When wurtzite ZnO doped with 8.33% Ca on the cation sites ((0001) film, biaxial strain ε = -2%, one Zn44Ca4O48 quasirandom cell, no domain walls) is calculated with DFT (PBEsol) (remark: not checked against measurements), the piezoelectric coefficient e33 is 1.06 C m⁻², the piezoelectric coefficient e31 is -0.75 C m⁻², the piezoelectric coefficient e15 is -0.56 C m⁻² and the e31,f piezoelectric coefficient of a substrate-clamped film is -1.29 C m⁻².
When (Mg, Si)-codoped w-Al0.67Sc0.33N with Mg on 8.33% and Si on 8.33% of cation sites (zero pressure, one Al24Sc16Si4Mg4N48 SQS, single-domain state) is calculated with DFT-LDA (remark: not checked against measurements), the piezoelectric coefficient e33 is 3.10 C m⁻², the piezoelectric coefficient e31 is -0.80 C m⁻², the piezoelectric coefficient e15 is -0.27 C m⁻² and the e31,f piezoelectric coefficient of a substrate-clamped film is -3.45 C m⁻².
When polar orthorhombic (Pca21) ZrO2 with Ce on 12.5% of the cation sites ((111) film at 0% biaxial strain, one quasi-random Zr28Ce4O64 cell, single domain, axis 1 the long one and 3 along the polarization as counted from fluorite) is calculated with DFT-LDA (remark: not checked against measurements), the piezoelectric coefficient e33 is -1.79 C m⁻², the piezoelectric coefficient e31 is -0.79 C m⁻², the piezoelectric coefficient e32 is -1.47 C m⁻², the piezoelectric coefficient e15 is -0.05 C m⁻² and the piezoelectric coefficient e24 is 0.81 C m⁻².
When wurtzite-type AlN with yttrium on 8.33% of the cation sites, filling adjoining basal planes sequentially (no applied stress or strain, Al44Y4N48 cell, mono-domain) is calculated with DFT-LDA (remark: not checked against measurements), the piezoelectric coefficient e33 is 1.70 C m⁻², the piezoelectric coefficient e31 is -0.62 C m⁻², the piezoelectric coefficient e15 is -0.44 C m⁻² and the e31,f piezoelectric coefficient of a substrate-clamped film is -1.26 C m⁻².
We ran DFT-LDA on (Ca, Ta)-codoped w-GaN with Ca on 16.7% and Ta on 8.33% of cation sites (zero pressure, one Ga36Ca8Ta4N48 SQS, single-domain state) (remark: not checked against measurements) and found that its piezoelectric coefficient e33 is 1.16 C m⁻², its piezoelectric coefficient e31 is -0.47 C m⁻², its piezoelectric coefficient e15 is -0.33 C m⁻² and its e31,f piezoelectric coefficient of a substrate-clamped film is -0.98 C m⁻².
When (Ca, Zr)-codoped w-AlN with Ca on 8.33% and Zr on 8.33% of cation sites ((0001) film, biaxial strain ε = 0%, one Al40Ca4Zr4N48 quasirandom cell, no domain walls) is calculated with r2SCAN+rVV10 (remark: not checked against measurements), the piezoelectric coefficient e33 is 1.73 C m⁻², the piezoelectric coefficient e31 is -0.65 C m⁻², the piezoelectric coefficient e15 is -0.36 C m⁻² and the e31,f piezoelectric coefficient of a substrate-clamped film is -1.36 C m⁻².
When wurtzite Al0.75Sc0.25N doped with 8.33% B on the cation sites ((0001) film, biaxial strain ε = 0%, one Al32Sc12B4N48 quasirandom cell, no domain walls) is calculated with DFT-LDA (remark: not checked against measurements), the piezoelectric coefficient e33 is 2.53 C m⁻², the piezoelectric coefficient e31 is -0.61 C m⁻², the piezoelectric coefficient e15 is -0.27 C m⁻² and the e31,f piezoelectric coefficient of a substrate-clamped film is -2.04 C m⁻².
We ran DFT (PBEsol) on polar orthorhombic (Pca21) ZrO2 with Ce on 3.12% of the cation sites (stress-free, one quasi-random Zr31CeO64 cell, single domain, axis 1 the long one and 3 along the polarization as counted from fluorite) (remark: not checked against measurements) and found that its piezoelectric coefficient e33 is -1.62 C m⁻², its piezoelectric coefficient e31 is -1.54 C m⁻², its piezoelectric coefficient e32 is -1.81 C m⁻², its piezoelectric coefficient e15 is -0.24 C m⁻² and its piezoelectric coefficient e24 is 0.78 C m⁻².
When (Be, Sn)-codoped w-GaN with Be on 8.33% and Sn on 8.33% of cation sites (zero pressure, one Ga40Be4Sn4N48 SQS, single-domain state) is calculated with hybrid DFT (HSE06) (remark: not checked against measurements), the piezoelectric coefficient e33 is 0.78 C m⁻², the piezoelectric coefficient e31 is -0.42 C m⁻², the piezoelectric coefficient e15 is -0.28 C m⁻² and the e31,f piezoelectric coefficient of a substrate-clamped film is -0.62 C m⁻².
When polar orthorhombic (Pca21) ZrO2 ((101) film at +1% biaxial strain, single domain, axis 1 the long one and 3 along the polarization as counted from fluorite) is calculated with DFT (PBEsol) (remark: not checked against measurements), the piezoelectric coefficient e33 is -1.50 C m⁻², the piezoelectric coefficient e31 is -1.81 C m⁻², the piezoelectric coefficient e32 is -1.73 C m⁻², the piezoelectric coefficient e15 is -0.29 C m⁻² and the piezoelectric coefficient e24 is 0.81 C m⁻².
When polar orthorhombic (Pca21) HfO2 with Eu on 12.5% of the cation sites and compensating vacancies on 3.12% of the O sites (σ = 0, Hf28Eu4O62 SQS (one configuration), monodomain, direction 1 = longest axis, direction 3 = +P defined from the fluorite structure) is calculated with DFT (r2SCAN) (remark: not checked against measurements), the piezoelectric coefficient e33 is -0.83 C m⁻², the piezoelectric coefficient e31 is -0.79 C m⁻², the piezoelectric coefficient e32 is -1.12 C m⁻², the piezoelectric coefficient e15 is 0.05 C m⁻² and the piezoelectric coefficient e24 is 0.62 C m⁻².
When (Ca, Ti)-codoped w-AlN with Ca on 4.17% and Ti on 4.17% of cation sites (zero pressure, one Al44Ca2Ti2N48 SQS, single-domain state) is calculated with DFT (PBEsol) (remark: not checked against measurements), the piezoelectric coefficient e33 is 1.70 C m⁻², the piezoelectric coefficient e31 is -0.62 C m⁻², the piezoelectric coefficient e15 is -0.33 C m⁻² and the e31,f piezoelectric coefficient of a substrate-clamped film is -1.25 C m⁻².
When wurtzite GaN doped with 45.8% Sc on the cation sites (zero pressure, one Ga26Sc22N48 SQS, single-domain state) is calculated with r2SCAN+rVV10 (remark: not checked against measurements), the piezoelectric coefficient e33 is 2.24 C m⁻², the piezoelectric coefficient e31 is -0.59 C m⁻², the piezoelectric coefficient e15 is -0.22 C m⁻² and the e31,f piezoelectric coefficient of a substrate-clamped film is -2.20 C m⁻².
We ran DFT (r2SCAN) on wurtzite-structure Al0.75Sc0.25N with 6.25% cation-site occupancy by hafnium and 2.08% charge-compensating metal-site vacancies ((0001) film, biaxial strain ε = -1%, one Al32Sc12Hf3N48 quasirandom cell, no domain walls) (remark: not checked against measurements) and found that its piezoelectric coefficient e33 is 2.46 C m⁻², its piezoelectric coefficient e31 is -0.68 C m⁻², its piezoelectric coefficient e15 is -0.27 C m⁻² and its e31,f piezoelectric coefficient of a substrate-clamped film is -2.02 C m⁻².
We ran DFT (PBEsol) on wurtzite GaN with Zn on 12.5% of the cation sites and W on 4.17% of the cation sites (stress-free, one quasi-random Ga40Zn6W2N48 cell, single domain) (remark: not checked against measurements) and found that its piezoelectric coefficient e33 is 0.76 C m⁻², its piezoelectric coefficient e31 is -0.41 C m⁻², its piezoelectric coefficient e15 is -0.24 C m⁻² and its e31,f piezoelectric coefficient of a substrate-clamped film is -0.63 C m⁻².
We ran DFT (PBEsol) on wurtzite AlN with Ca on 8.33% of the cation sites and Ta on 4.17% of the cation sites (stress-free, one quasi-random Al42Ca4Ta2N48 cell, single domain) (remark: not checked against measurements) and found that its piezoelectric coefficient e33 is 1.77 C m⁻², its piezoelectric coefficient e31 is -0.62 C m⁻², its piezoelectric coefficient e15 is -0.35 C m⁻² and its e31,f piezoelectric coefficient of a substrate-clamped film is -1.36 C m⁻².
When wurtzite ZnO with Mg on 33.3% of the cation sites ((0001) film at +3% biaxial strain, one quasi-random Zn32Mg16O48 cell, single domain) is calculated with DFT (PBEsol) (remark: not checked against measurements), the piezoelectric coefficient e33 is 2.10 C m⁻², the piezoelectric coefficient e31 is -0.50 C m⁻², the piezoelectric coefficient e15 is -0.34 C m⁻² and the e31,f piezoelectric coefficient of a substrate-clamped film is -2.25 C m⁻².
When wurtzite Al0.75Sc0.25N doped with 4.17% La on the cation sites (zero pressure, one Al34Sc12La2N48 SQS, single-domain state) is calculated with DFT-LDA (remark: not checked against measurements), the piezoelectric coefficient e33 is 2.30 C m⁻², the piezoelectric coefficient e31 is -0.74 C m⁻², the piezoelectric coefficient e15 is -0.41 C m⁻² and the e31,f piezoelectric coefficient of a substrate-clamped film is -2.01 C m⁻².
When polar orthorhombic (Pca21) HfO2 with La on 6.25% of the cation sites and Mo on 3.12% of the cation sites (σ = 0, Hf29La2MoO64 SQS (one configuration), monodomain, direction 1 = longest axis, direction 3 = +P defined from the fluorite structure) is calculated with hybrid DFT (HSE06) (remark: not checked against measurements), the piezoelectric coefficient e33 is -1.62 C m⁻², the piezoelectric coefficient e31 is -2.72 C m⁻², the piezoelectric coefficient e32 is -1.73 C m⁻², the piezoelectric coefficient e15 is -0.53 C m⁻² and the piezoelectric coefficient e24 is 0.38 C m⁻².
When polar orthorhombic (Pca21) ZrO2 with In on 12.5% of the cation sites and compensating vacancies on 3.12% of the O sites (σ = 0, Zr28In4O62 SQS (one configuration), monodomain, direction 1 = longest axis, direction 3 = +P defined from the fluorite structure) is calculated with DFT (PBEsol) (remark: not checked against measurements), the piezoelectric coefficient e33 is -1.31 C m⁻², the piezoelectric coefficient e31 is -1.39 C m⁻², the piezoelectric coefficient e32 is -1.45 C m⁻², the piezoelectric coefficient e15 is -0.14 C m⁻² and the piezoelectric coefficient e24 is 0.69 C m⁻².
When charge-compensated Al/Y co-doped polar orthorhombic ZrO2 (Pca2_1) with Al on 6.25% and Y on 6.25% of cation sites and vacancies on 3.12% of O sites (σ = 0, Zr28Al2Y2O62 SQS (one configuration), monodomain, direction 1 = longest axis, direction 3 = +P defined from the fluorite structure) is calculated with DFT (r2SCAN) (remark: not checked against measurements; a more distorted form of the stress-free polar phase is lower), the piezoelectric coefficient e33 is -1.79 C m⁻², the piezoelectric coefficient e31 is -1.82 C m⁻², the piezoelectric coefficient e32 is -1.63 C m⁻², the piezoelectric coefficient e15 is -0.25 C m⁻² and the piezoelectric coefficient e24 is 0.80 C m⁻².
When (Zn, Ti)-codoped w-AlN with Zn on 16.7% and Ti on 16.7% of cation sites ((0001) film, biaxial strain ε = +1%, one Al32Zn8Ti8N48 quasirandom cell, no domain walls) is calculated with DFT (r2SCAN) (remark: not checked against measurements), the piezoelectric coefficient e33 is 1.82 C m⁻², the piezoelectric coefficient e31 is -0.44 C m⁻², the piezoelectric coefficient e15 is -0.16 C m⁻² and the e31,f piezoelectric coefficient of a substrate-clamped film is -1.23 C m⁻².
When polar orthorhombic (Pca21) Hf0.5Zr0.5O2 with Al on 6.25% of the cation sites and Ta on 6.25% of the cation sites ((001) layer strained biaxially by -2%, random alloy modelled by a single Hf14Zr14Al2Ta2O64 SQS, no domain walls, long axis as 1 and polarization direction as 3, fluorite taken as the nonpolar reference) is calculated with DFT (PBEsol) (remark: not checked against measurements), the piezoelectric coefficient e33 is -0.79 C m⁻², the piezoelectric coefficient e31 is -1.26 C m⁻², the piezoelectric coefficient e32 is -1.68 C m⁻², the piezoelectric coefficient e15 is -0.25 C m⁻² and the piezoelectric coefficient e24 is 0.65 C m⁻².
When Pca21-phase ZrO2 with germanium on 6.25% of its cation sites and charge-uncompensated vacancies on 1.56% of its O sites (σ = 0, Zr30Ge2O63 SQS (one configuration), monodomain, direction 1 = longest axis, direction 3 = +P defined from the fluorite structure) is calculated with hybrid DFT (HSE06) (remark: not checked against measurements), the piezoelectric coefficient e33 is -1.46 C m⁻², the piezoelectric coefficient e31 is -1.94 C m⁻², the piezoelectric coefficient e32 is -1.71 C m⁻², the piezoelectric coefficient e15 is -0.48 C m⁻² and the piezoelectric coefficient e24 is 0.72 C m⁻².
We ran DFT (r2SCAN) on polar orthorhombic (Pca21) ZrO2 with Ga on 3.12% of the cation sites and Nb on 3.12% of the cation sites (σ = 0, Zr30GaNbO64 SQS (one configuration), monodomain, direction 1 = longest axis, direction 3 = +P defined from the fluorite structure) (remark: not checked against measurements) and found that its piezoelectric coefficient e33 is -1.66 C m⁻², its piezoelectric coefficient e31 is -2.50 C m⁻², its piezoelectric coefficient e32 is -2.14 C m⁻², its piezoelectric coefficient e15 is -0.39 C m⁻² and its piezoelectric coefficient e24 is 0.81 C m⁻².
We ran DFT (r2SCAN) on wurtzite-structure Al0.75Sc0.25N with 18.8% cation-site occupancy by hafnium and 6.25% charge-compensating metal-site vacancies (zero pressure, one Al24Sc12Hf9N48 SQS, single-domain state) (remark: not checked against measurements) and found that its piezoelectric coefficient e33 is 3.99 C m⁻², its piezoelectric coefficient e31 is -0.71 C m⁻², its piezoelectric coefficient e15 is -0.03 C m⁻² and its e31,f piezoelectric coefficient of a substrate-clamped film is -3.91 C m⁻².
When wurtzite Ga0.75Sc0.25N with O on 12.5% of the anion sites and compensating vacancies on 4.17% of the cation sites (stress-free, one quasi-random Ga34Sc12N42O6 cell, single domain) is calculated with DFT (r2SCAN) (remark: not checked against measurements), the piezoelectric coefficient e33 is 1.41 C m⁻², the piezoelectric coefficient e31 is -0.40 C m⁻², the piezoelectric coefficient e15 is -0.22 C m⁻² and the e31,f piezoelectric coefficient of a substrate-clamped film is -1.00 C m⁻².
When polar orthorhombic (Pca21) HfO2 with Al on 3.12% of the cation sites and Nb on 3.12% of the cation sites (σ = 0, Hf30AlNbO64 SQS (one configuration), monodomain, direction 1 = longest axis, direction 3 = +P defined from the fluorite structure) is calculated with DFT-LDA (remark: not checked against measurements), the piezoelectric coefficient e33 is -1.54 C m⁻², the piezoelectric coefficient e31 is -1.57 C m⁻², the piezoelectric coefficient e32 is -1.47 C m⁻², the piezoelectric coefficient e15 is -0.24 C m⁻² and the piezoelectric coefficient e24 is 0.73 C m⁻².
We ran r2SCAN+rVV10 on polar orthorhombic (Pca21) ZrO2 with Nd on 12.5% of the cation sites and compensating vacancies on 3.12% of the O sites (σ = 0, Zr28Nd4O62 SQS (one configuration), monodomain, direction 1 = longest axis, direction 3 = +P defined from the fluorite structure) (remark: not checked against measurements; the polar phase is strongly distorted) and found that its piezoelectric coefficient e33 is 0.02 C m⁻², its piezoelectric coefficient e31 is 0.13 C m⁻², its piezoelectric coefficient e32 is -0.57 C m⁻², its piezoelectric coefficient e15 is 0.24 C m⁻² and its piezoelectric coefficient e24 is 0.87 C m⁻².
When wurtzite-structure ZnO with 4.17% cation-site occupancy by tin and 4.17% charge-compensating metal-site vacancies (zero pressure, one Zn44Sn2O48 SQS, single-domain state) is calculated with DFT (PBEsol) (remark: not checked against measurements; the gap is narrow, which makes responses unsure), the piezoelectric coefficient e33 is 2.04 C m⁻², the piezoelectric coefficient e31 is -0.43 C m⁻², the piezoelectric coefficient e15 is -0.43 C m⁻² and the e31,f piezoelectric coefficient of a substrate-clamped film is -1.60 C m⁻².
When polar orthorhombic (Pca21) ZrO2 with In on 3.12% of the cation sites and Ta on 3.12% of the cation sites (σ = 0, Zr30InTaO64 SQS (one configuration), monodomain, direction 1 = longest axis, direction 3 = +P defined from the fluorite structure) is calculated with DFT (PBEsol) (remark: not checked against measurements), the piezoelectric coefficient e33 is -1.57 C m⁻², the piezoelectric coefficient e31 is -1.75 C m⁻², the piezoelectric coefficient e32 is -1.79 C m⁻², the piezoelectric coefficient e15 is -0.27 C m⁻² and the piezoelectric coefficient e24 is 0.77 C m⁻².
When (Ca, Ti)-codoped w-AlN with Ca on 16.7% and Ti on 16.7% of cation sites ((0001) film, biaxial strain ε = +2%, one Al32Ca8Ti8N48 quasirandom cell, no domain walls) is calculated with DFT (PBEsol) (remark: not checked against measurements), the piezoelectric coefficient e33 is 2.11 C m⁻², the piezoelectric coefficient e31 is -0.47 C m⁻², the piezoelectric coefficient e15 is -0.18 C m⁻² and the e31,f piezoelectric coefficient of a substrate-clamped film is -1.72 C m⁻².